We ran r2SCANh on trigonal CsLu₄Ga₃Hf₂O₁₅ (space group P3) and found that its formation energy is -3.16 eV per atom.
We ran HSE on tetragonal Sr₂MgH₂O₂ (space group I4/mmm) and found that its formation energy is -1.78 eV per atom.